Computed values

We ran HSEsol on KAgBr₂ (Cmcm) and found that its calculated band gap is 3.15 eV.

We ran r²SCAN+rVV10 on ThCuAsO (P4/nmm) and found that its energy of formation is -2.14 eV per atom.

We ran r²SCAN+rVV10 on CsLi₄Cl₅ (Cmc2₁) and found that its density is 2.43 g/cm³ and its cohesive energy is 3.49 eV/atom.

We ran r²SCAN+U on PdCrF₆ (I4/m) and found that its volume is 14.0 Å³ per atom.

When Ce2Ir6Ge (R-3m) is calculated with GGA-PBE, the volume is 18.0 Å³ per atom.

When RbNa₂BO₃ (Pmmn) is calculated with r²SCAN, the energy of formation is -2.06 eV per atom.

We ran r²SCAN+rVV10 on SbPO₄ (P2₁/m) and found that its shear modulus is 24 GPa and its Young's modulus is 62 GPa.

We ran r²SCAN+U+rVV10 on W₂HBr₅ (Amm2) and found that its energy of formation is -0.43 eV per atom.